{"compound": "bilayer of WSiGeN4 (N-Si-N-W-N-Ge-N from the bottom) on MoSi2N4 sliding from AbBcBbA BaAcAaB to AbBcBbA CbBaBbC stacking", "system": "sites labeled bottom to top, uppercase for anions and lowercase for cations, strained to the same lattice parameter", "method": "optB86b-vdW", "remark": "not checked against measurements; this method probably binds layers somewhat too strongly", "interlayer binding energy (in AbBcBbA BaAcAaB stacking) [meV/Å²]": 29.91, "sliding barrier (out of AbBcBbA BaAcAaB stacking) [meV per unit cell]": 43.40, "sliding barrier per area (out of AbBcBbA BaAcAaB stacking) [meV/Å²]": 5.840, "sliding barrier (out of AbBcBbA CbBaBbC stacking) [meV per unit cell]": 0.56}